{"formula": "wurtzite aluminium nitride", "sg": "P63mc", "case": "magnesium–magnesium complex (Mg_Al–Mg_Al), charge 0, spin 1, about Cs symmetry, nucleus: Al with 4 N at 1.87 to 1.91 Å, 4.43 Å from the atom with the most spin, mean of 2 alike", "xc": "DD-PBE0 on HSE06 geometries", "remark": "the isotropic part lacks core polarization", "isotropic hyperfine parameter a for ²⁷Al [MHz]": -12.6, "²⁷Al dipolar hyperfine coupling b (A_∥ = a_iso + 2b) [MHz]": 0.58}
{"formula": "surface-fluorinated monoclinic ZrO2(-111) (F coverage: 18.0 atoms/nm²)", "case": "reaction Zr* + 4 F* + 2 HCOOH(g) → Zr vacancy + ZrF2(HCOO)2(g) + 2 HF(g) at a top Zr atom (originally bonded to 6 F; already out on the surface, 6.4 Å from its lattice site), on a reconstructed surface, cell area 1.33 nm²", "xc": "rev-vdW-DF2//r2SCAN+rVV10", "remark": "r2SCAN+rVV10 missed its lab check on which materials etch; the surface has many rebuilt forms, and lower ones may exist; the surface is metastable, as it has a lower form", "overall reaction energy per atom removed [eV]": 2.54}